Computed values

crystal, symmetry, system, functional, remark, result
near-interface H interstitial at HfO2 on GaN(0001), -, "in GaN, 2.4 Å from interface 2 on its N face (000-1) facing HfO2, relaxed with 1 N bond(s) at charge +1 and 3 Ga bond(s) at charge -1", DFT (r2SCAN), one site in one model; a metastable level in HSE06; the same calculation in HSE06 missed its lab check, 0/-1 trap level above the GaN valence band edge 0.95 eV
germanium (Ge), No. 227, "ordered alloy with arsenic at a site fraction x = 1/16 on the germanium sublattice, neutral Ge15As supercell, space group F-43m, (111)[11-2] shear, all other stress components relaxed", RPBE, not checked against measurements; earlier instabilities weren't tested, theoretical shear strength at the first true-stress peak 4.31 GPa; engineering shear strain at peak shear stress 31.5 %; ideal shear strength change (τ_alloy − τ_host)/τ_host -12.7 %
gaseous SbCl2(SH), -, name: dichloro(sulfanyl)antimony, G0W0@ωB97X-D3(BJ)//ωB97X-D3(BJ), -, "ionisation energy of occupied level 1, counted from the highest, degenerate levels grouped 10.3 eV"
the reaction Si2H6* + Br* → SiH3SiH2* + HBr* on Si-terminated tetragonal WSi2(112) precovered with 6.4 Br per nm², -, 1.24 nm² cell, RPBE//rev-vdW-DF2, "the layer has a lower arrangement that the search missed; the surface itself rearranges; the layer rearranges into a higher form than its reference, and a lower one may exist", "transition-state energy relative to that on the clean surface, both referenced to the gas phase 2.30 eV"
wurtzite aluminium nitride, No. 186, "Ti_Al–Be_Al pair, charge state +1, total spin 1/2, point group approx. Cs", hybrid DFT (HSE06), -, net unpaired spin on all aluminum atoms combined 0.01 electrons; net unpaired spin on all beryllium atoms combined 0.01 electrons; net unpaired spin on all nitrogen atoms combined 0.98 electrons; net unpaired spin on all titanium atoms combined 0.00 electrons
a-InGaO (In:Ga = 2:1), -, "O atom (neighbours Ga at 1.81 Å (which has 4 O), In at 2.05 Å (6 O), In at 2.08 Å (6 O); 3.52 Å from the defect) at an O vacancy (charge +2; the missing O was bonded to 2 In and 1 Ga; nearest metals Ga at 1.9 Å, In at 2.5 Å, In at 2.8 Å, In at 3.2 Å and In at 3.6 Å)", LAK with a full core hole on r2SCAN geometries, such values missed their lab check; a learned potential made the glass; includes a lasting rearrangement of the glass, shift in the O K-edge absorption threshold with respect to the same atom without the defect -0.34 eV; O K-edge absorption centroid shift relative to the same atom without the defect 0.37 eV
clean GaN(10-10) surface, -, "etch step SOCl2(g) → Cl (on 1 Ga) + SOCl (on 1 Ga and 1 N) (SOCl2 breaking its S-Cl bond), 0.99 nm² surface cell", RPBE//r2SCAN+rVV10, not checked against measurements, adsorption energy E_ads before reaction (negative = exothermic) 0.08 eV
the gas-phase dissociation GaCpMe2 → GaCpMe + CH3, -, -, CCSD(T)//ωB97X-D3(BJ), not checked against measurements, BDE(0 K) 3.15 eV
Mo, Im-3m, "randomly placed Mg atoms on Mo sites, 3.0 per 100 lattice sites, atoms at rest, averaged over directions", LDA + Kubo-Greenwood on PBEsol geometries, -, residual resistivity ρ0 16.3 micro-ohm cm; residual electrical resistivity normalized by defect concentration 5.4 μΩ cm per % of sites
the gas-phase dissociation MnCp(C2Me2)(CO)⁻ → Mn(C2Me2)(CO) + Cp⁻, -, C2Me2: 2-butyne, ωB97M-V//ωB97X-D3(BJ), not checked against measurements; a ground state's spin is unsure; spin-contaminated, 0 K dissociation energy 2.22 eV
amorphous In-Zn oxide (In:Zn = 1:2), -, "O atom (bonded to 1 In and 3 Zn; 2.85 Å from the defect) at an O vacancy holding one H (charge +1; as H on metal; the missing O was bonded to 1 In and 3 Zn; nearest metals Zn at 1.7 Å, Zn at 2.0 Å, Zn at 2.3 Å, In at 2.8 Å and In at 3.1 Å)", DFT (r2SCAN), such values missed their lab check; a learned potential made the glass; includes a lasting rearrangement of the glass, ¹⁷O quadrupolar coupling constant C_Q -1.84 MHz; η (EFG) 0.29
"rutile GeO2:Nb (P42/mnm) with Nb_Ge on 2.08% of Ge sites, 7.5×10²⁰ cm⁻³", -, "periodic neutral impurities, r2SCAN lattice of the undoped host, spin-orbit coupling neglected", DFT (r2SCAN), not checked against measurements, "mean energy of the second-lowest majority-spin Nb d level in the conduction band above the valence band edge 4.22 eV; lower edge of the second-lowest majority-spin Nb d resonance in the conduction band relative to the valence band maximum 4.19 eV; top of the next-to-lowest majority-spin-channel Nb d band inside the conduction band, referenced to the VBM 4.23 eV; filling of the second-lowest majority-spin Nb d level in the conduction band 0.0 %; Nb character of the second-lowest majority-spin Nb d resonance in the conduction band 76 %"